Calculations on ZnGeAs2 (100) deposited on Si3Ge (110) [diamond structure (100)], fit 2 with r2SCAN+rVV10 yield a shortest distance across of 2.32 Å.